TaRuNiCo [Pmmm] by LDA (VWN) => density of states within about 0.2 eV of the Fermi level 0.997 states/eV per atom, mean Fermi velocity 2.760 10⁵ m/s, spin polarisation near the Fermi level 1.64 %, largest spin moment on one atom 0.486 μB
orthorhombic HfNb7C2N6 [Pmm2, #25], P = 5 GPa by revTPSS => volume 11 Å³ per atom
orthorhombic Ba2SrZr3O9 [Cmmm, #65] by TPSS (remark: doubtful) => hole mass (harmonic mean over directions) 1.228 m_e
ZrSi5N8 [I-4], on the lattice of GeSi5N8 by GFN1-xTB (tight binding) (remark: doubtful) => hole mass (harmonic mean over directions) 3.260 m_e
trigonal Pb3S2Se [P-3m1, #164], uniaxial ε_[11-20] = +1.5%, ε⊥ = 0 by MACE-MPA-0 (machine-learned potential) => energy relative to the unstrained cell 1.482 meV/atom, uniaxial stress, positive in tension 1.110 GPa
monoclinic HfCoNi2Si4 [Pm, #6], -2% [100] uniaxial strain by PBEsol => theoretical band gap 0.0 eV
ZnAuCu [Imma] by LDA => density of states within about 0.2 eV of the Fermi level 0.327 states/eV per atom
CuPt-ordered Ga2AsSb by PBE+D3 (remark: without LO-TO splitting) => top optical phonon 248 cm⁻¹